Calculated properties

With DFT (LDA), we obtain for a neutral In interstitial (In_i) in Sr3Ag2In9 (C2/m) (calculated in a cell of 28 atoms) a density of states within about 0.4 eV of the Fermi level of 0.348 states/eV per atom.
Calculations on neutral interstitial C (C_i) in SrW4O12 (Im-3m) (calculated in a cell of 34 atoms) with optB88-vdW (remark: doubtful: the cell's symmetry or starting geometry may have kept it from a lower structure) yield a density of states within about 0.4 eV of the Fermi level of 0.358 states/eV per atom.
With r2SCAN+SOC, we obtain for a substitutional Pd impurity at the Ag site (Pd_Ag) in ScAgGa (P-6m2) (25% Pd doping) a density of states within about 0.4 eV of the Fermi level of 0.546 states/eV per atom.
Calculations on a neutral vacancy on the Pd sublattice (V_Pd) (site 3 of 3) in Pd7B3 (P63mc) (calculated in a cell of 40 atoms) with DFT-PBEsol yield a density of states within about 0.4 eV of the Fermi level of 0.343 states/eV per atom.
Calculations on NbMo3S3Se5 (Cm) with r2SCAN+D3(BJ)+SOC yield a density of states within about 0.4 eV of the Fermi level of 0.309 states/eV per atom.
Calculations on Ti6Ir5 (Cmmm) with DFT-PBEsol yield a density of states within about 0.4 eV of the Fermi level of 0.862 states/eV per atom, a shear modulus (Hill average) of 64.38 GPa, a Young's modulus (Hill average) of 175.7 GPa, a Poisson's ratio (Hill average) of 0.364, a longitudinal speed of sound in a polycrystal of 4.965 km/s and a transverse speed of sound in a polycrystal of 2.295 km/s.
Calculations on BaNiZnGe2 (F222) with DFT (LDA) yield a density of states within about 0.4 eV of the Fermi level of 0.556 states/eV per atom.
Calculations on a neutral vacancy on the Sc sublattice (V_Sc) (12-fold site) in Sc6IrSb2 (P31m) (calculated in a cell of 27 atoms) with DFT-r2SCAN yield a density of states within about 0.4 eV of the Fermi level of 0.870 states/eV per atom.